Computed values

Compound; System; Functional; Remark; Ru 3d5/2 binding energy shift relative to the substrate peak [eV]
clean (110) surface of RuAl; "surface Ru atom (bonded to 6 Al and 4 Ru, and to Hf and I of the adsorbate; 0.1 Å above the adsorbate-free surface's top heavy atom; one of 2 alike) beside intact adsorbed HfI4, coverage 1.00 per nm²"; RPBE ΔSCF on r2SCAN+rVV10 geometries; "its lab check passed, but had no case like this; partly dissociated, with a bond stretched by over 18%"; 0.35